Calculated properties

r2SCAN gives CsAlC2O6 [#148] a computed bandgap of 5.22 eV.